DFT results

Compound  System  Functional  Remark  Lowest segregation energy, referenced to a substitutional site in bulk CoSi₂ (negative values favour segregation) [eV]
Mn substituting for Si at the coincidence interface of Si-terminated CoSi2(111) with Ru(0001)  one solute atom per 0.86 nm², matched at 7:13 surface cells, rotated by 5.2°, Ru strained by 2% and 2%  r2SCAN meta-GGA  not checked against measurements; an idealized interface, with no sites tried inside the Ru  -0.30